First-principles data

According to HSE06 on r2SCAN geometries, an O atom (bonded to 2 Ga and 2 Zn; 3.59 Å from the defect) at interstitial H (charge -1; as a hydroxyl; nearest metals Zn at 2.3 Å, Ga at 2.5 Å, Zn at 2.8 Å, Ga at 2.9 Å and Ga at 3.2 Å) in non-crystalline InGaZnO4 (remark: such values missed their lab check; a learned potential made the glass; it may ionize in a larger cell; metals trap two of the electrons, and in HSE06 such forms are almost never as stable as charge +1; includes a lasting rearrangement of the glass) has a ¹⁷O quadrupole coupling constant (C_Q) of -2.92 MHz.